Calculated properties

tetragonal NaYW2O8 (I-4, tetragonal)
functional: hybrid DFT (HSE06)
theoretical bandgap energy: 5.49 eV